{"formula": "AgHg₂GaTe₄", "sg": "I4̄2m", "xc": "HSE", "computed band-gap energy [eV]": 0.55}